With r2SCAN meta-GGA, we obtain for orthorhombic Ti2CsAs2O (No. 38) (remark: the magnetic order is undecided) a largest atomic moment of 0.18 μB, a magnetisation of 0.04 T, a size of the spin polarisation at Fermi level of 39 % and a lead of parallel spins over the best other order of 0.0 meV per magnetic atom. With r2SCAN meta-GGA, we obtain for rhombohedral ordered Hf0.25Zr0.75C (No. 166) a density of 8.03 g/cm³, an energy above competing phases of 2 meV/atom, a cohesive energy of 7.76 eV/atom and a states at Fermi level of 0.12 per eV per atom.